Computed values

r2SCAN+rVV10 gives HBr adsorption on the bare tetragonal-phase SrTiO3(001) slab, SrO termination (coverage 0.83 per nm², intact) (remark: not checked against measurements; the real surface's reconstruction is left out; at best metastable, as a reacted form is lower in r2SCAN+rVV10) an adsorption energy (negative if bound) of -0.43 eV. LAK on r2SCAN geometries gives an In atom (neighbours O at 2.07, 2.10, 2.13, 2.13 and 2.17 Å; nearest metal Ga at 3.10 Å; 5.12 Å from the defect) at an O vacancy holding one H (charge 0; as H on metal; the missing O was bonded to 1 In, 1 Ga and 2 Zn; nearest metals Ga at 1.8 Å, Zn at 1.9 Å, Zn at 2.2 Å, In at 2.4 Å and Zn at 3.4 Å) in melt-quenched amorphous InGaZnO4 (quench rate 270 K/ps) (remark: a learned potential made the glass; it may ionize in a larger cell; this form is never the stable one in HSE06) a net s spin on the atom (in its PAW sphere) of 0.004 electrons, a net p spin on the atom (in its PAW sphere) of 0.001 electrons and a net d spin on the atom (in its PAW sphere) of 0.001 electrons. optB88-vdW on rev-vdW-DF2 geometries gives an ordered monolayer of the alkyne C14H26 (R-C≡CH → RCC* + ½ H2, R = dodecyl) on Ni(111) (clean surface) (5.5 molecules per nm², 2 per cell) (remark: not checked against measurements; noisy by about 0.05 eV) a work function of the uncoated surface of 5.39 eV. rev-vdW-DF2 gives the band of the symmetric Mo-C stretch of C bonded to three Mo, O and W (mixed with the symmetric Mo-O stretch of O bonded to C and three Mo; the lower in wavenumber of 2 such; one mode per cell) at the reacting site after the step W(CO)6 → W(CO)5* + CO* on bare Mo(110) (1.1 nm² cell) (remark: not checked against measurements; the product may have lower forms) an infrared intensity (per cell, field normal to the surface) of 0.0 km/mol. r2SCAN+rVV10 predicts that a supported Pd_5 cluster on a single layer of MoSe2 (unreacted with the surface) (remark: this method missed its lab check) has an energy of the heaped or upright form less the flat-lying form of -0.26 eV. r2SCAN predicts that vacancy-mediated migration of Co in AlOs (space group Pm-3m) (on Al's site, paired with a vacancy of Al, rich limits set by the pure elements or spontaneous vacancies, ignoring other compounds) (remark: this method missed its lab check; an upper bound; diffusion in real samples may be far faster) has an activation energy of diffusion with equilibrium vacancies (Os-rich) of 6.11 eV and an activation energy of diffusion with equilibrium vacancies (Al-rich) of 6.99 eV. optB88-vdW on rev-vdW-DF2 geometries predicts that an ordered monolayer of the silanetriol C6H3F5O3Si (O-H* + R-Si(OH)3 → O-Si(OH)2R* + H2O, R = pentafluorophenyl) on hexagonal 4H-SiC(0001) with one OH per top-layer Si (3.05 molecules per nm², 1 per cell) (remark: this kind of calculation missed its lab check; on the hexagonally stacked one of this polytype's two terraces; such changes were mostly too negative; the silanes aren't cross-linked; the uncoated slab has two close forms, which differ in work function) has a change in work function on coating (the step in the vacuum level, with no band bending) of 0.83 eV. HSE06 gives a near-interface V_Si for HfO2/SiO2 on Si0.75Ge0.25(001) with the in-plane lattice constant of Si (1.6 Å into the Si0.75Ge0.25 from interface 4, the lower (001) face of Si0.75Ge0.25 against SiO2, at a site bonded to 4 Si) (remark: one site in one model; shallow levels aren't counted; includes a wider rearrangement of the stack) a stable charge with the Fermi level at the VBM of Si0.75Ge0.25 of 0.00 e and a stable charge with the Fermi level at the CBM of Si0.75Ge0.25 of -1 e. rev-vdW-DF2//r2SCAN+rVV10 gives the reaction Ag* + Cl* + HCOOH(g) → Ag(HCOO)* + HCl(g) at a top Ag atom (originally bonded to 4 Cl) on AgCl(100) (1.81 nm² cell) (remark: not checked against measurements; the whole slab distorted, so it may not be the real surface) a reaction energy of the ligand's uptake of 0.72 eV. transition-state theory with Eckart tunneling on r2SCAN-D4//ωB97X-D3(BJ) gives the gas-phase abstraction ScCp2Cl + H → ScCp2 + HCl (remark: not checked against measurements) a log10 of the rate constant in cm³ molecule⁻¹ s⁻¹ (100 °C, high-pressure limit) of -16.0, a log10 of the rate constant in cm³ molecule⁻¹ s⁻¹ (200 °C, high-pressure limit) of -14.3, a log10 of the rate constant in cm³ molecule⁻¹ s⁻¹ (300 °C, high-pressure limit) of -13.4 and a log10 of the rate constant in cm³ molecule⁻¹ s⁻¹ (400 °C, high-pressure limit) of -12.9. harmonic transition-state theory on optB88-vdW//rev-vdW-DF2 gives the formation of SiH3SiHSiH3* and H* from Si3H8* on the Co/Si-terminated CoSi(100) slab with Cl preadsorbed at an areal density of 8.5 nm⁻² (1.17 nm² cell) (remark: the same calculation in rev-vdW-DF2 missed its lab check on clean surfaces' barriers; the surface itself rearranges; the layer rearranges into a higher form than its reference, and a lower one may exist; the barrier may be too low, as DFT didn't follow the whole path) a log10 of the backward rate constant in s⁻¹ (300 °C, per site at unit coverages) of 7.2 and a log10 of the reaction probability per collision from the gas (300 °C, if the layer doesn't block it) of -16.4. PBEsol on HSE06 geometries predicts that Hf-site Zr complexed with Hf-site Y in monoclinic HfO2 (space group P21/c) (charge 0, spin 1/2, about C1 symmetry, nucleus: Hf with 7 O at 2.04 to 2.21 Å, 2.14 Å from the atom with the most spin) (remark: the isotropic part lacks core polarization) has an isotropic ¹⁷⁷Hf hyperfine coupling a of -12.2 MHz and an axial ¹⁷⁷Hf hyperfine coupling b (A∥ = a + 2b) of -0.40 MHz. r2SCAN+rVV10 predicts that an F atom (in C2F3O2; bonded to C; one of 3 alike) of the adsorbed product of the step OH* + CF3COOH → O2CCF3* + H2O on hydroxylated β-Ga2O3(010), with 5.8 terminal OH and 5.8 bridging OH per nm² (coverage 0.73 per nm²) (remark: the product may have lower forms) has a bond length F-C of 1.34 Å and a height above the adsorbate-free surface's top heavy atom of 2.4 Å. HSE06 on r2SCAN geometries predicts that an O atom (bonded to 3 In; 2.90 Å from the defect) at an O vacancy with one H 2.8 Å away (charge -1; as H on metal; the missing O was bonded to 3 In; the metals nearest to the vacant site are In at 1.9 Å, In at 2.0 Å, In at 2.5 Å, In at 3.1 Å and In at 3.2 Å) in amorphous In-Ga-Zn oxide (In:Ga:Zn = 4:2:3) (remark: such values missed their lab check; a learned potential made the glass; metals trap two of the electrons, and in HSE06 such forms are almost never as stable as charge +1) has a quadrupole coupling C_Q of ¹⁷O of 5.53 MHz. LAK on r2SCAN geometries predicts that an H atom (neighbours Ga at 1.75 Å (which has 5 O), Ga at 1.79 Å (3 O); nearest O at 2.43 and 2.50 Å) at an O vacancy holding one H (charge -1; as H on metal; the missing O was bonded to 2 In and 1 Ga; nearest metals Ga at 1.5 Å, In at 2.0 Å, In at 2.6 Å, In at 3.2 Å and Ga at 3.2 Å) in amorphous indium-gallium oxide (2:1 In:Ga) (remark: such values missed their lab check, which had only other elements; a learned potential made the glass; it may ionize in a larger cell; metals trap two of the electrons, and in HSE06 such forms are almost never as stable as charge +1) has a quadrupole coupling C_Q of ²H of 0.066 MHz and a field-gradient asymmetry η of 0.18. ωB97M-V//ωB97X-D3(BJ) gives the gas-phase conversion of MoF5 to Mo(SiHCl2)F4 via silylation by SiH2Cl2 with release of HF a Eckart tunneling factor at the highest transition state (100 °C) of 2, a Eckart tunneling factor at the highest transition state (200 °C) of 1.5, a Eckart tunneling factor at the highest transition state (300 °C) of 1.3 and a Eckart tunneling factor at the highest transition state (400 °C) of 1.2.